{"compound": "O_i point defect near the interface of a-Al2O3 on a-InGa3Zn2O8", "system": "3.6 Å from interface 1 in a-Al2O3, coordinated by 1 Al and 1 O in the +1 charge state and by 4 Al in the -2 charge state", "method": "TASK", "remark": "one site in one model; the same calculation in HSE06 missed its lab check", "effective correlation energy U (charge 0) [eV]": 1.21, "effective correlation energy U (charge -1) [eV]": 0.31}